First-principles data

formula  space group  system  method  remark  result
Al4Ca  I4/mmm  V_Ca–N_i  PBEsol + defect scattering theory  not checked against measurements; probably only metastable against splitting into two defects  residual resistivity in the dilute limit (averaged over directions) 34.8 μΩ cm per at.%
CoSi2  Fm-3m  added Cl atom, having taken the site of one Co, which it pushed off  LAK + defect scattering theory  not checked against measurements; less reliable, as a host atom has left its site; probably only metastable against splitting into two defects  residual resistivity in the dilute limit 22.7 μΩ cm per at.%
OsSi  Pm-3m  interstitial N next to a vacancy of Si  r2SCAN + defect scattering theory  not checked against measurements; spin-orbit coupling would change it  residual resistivity in the dilute limit 17.7 μΩ cm per at.%
Al5W  P6322  interstitial O next to a vacancy of W  RPBE + defect scattering theory  not checked against measurements; only the initial slope, as a whole at.% may add far less  residual resistivity in the dilute limit (averaged over directions) 122 μΩ cm per at.%
ZrSi2  Cmcm  off-center H on Si's site, the 4c Si site whose nearest neighbor is Si at 2.60 Å  r2SCAN + defect scattering theory  not checked against measurements; another form may be the real one  residual resistivity in the dilute limit (along a) 13.9 μΩ cm per at.%
NbSi2  P6222  V_Nb–B_i, in a hole beside the vacant site  PBEsol + defect scattering theory  not checked against measurements  residual resistivity in the dilute limit (averaged over directions) 78.6 μΩ cm per at.%
ZrSi  Cmcm  one added atom of zirconium, having replaced one Si by kick-out, that Si pushed off its site  LAK + defect scattering theory  not checked against measurements; may not be converged with the cell's size; less reliable, as a host atom has left its site  residual resistivity in the dilute limit (averaged over directions) 73.4 μΩ cm per at.%
Al3Lu  Pm-3m  added Lu atom, having taken the site of one Al, which it pushed off  r2SCAN + defect scattering theory  not checked against measurements; less reliable, as a host atom has left its site; another form may be the real one  residual resistivity in the dilute limit 28.8 μΩ cm per at.%